Computed values

compound	symmetry	theory	mean distance from the Au site to its 12 nearest neighbours [Å]
Zr₄Au	C2/m, #12	r2SCAN	3.117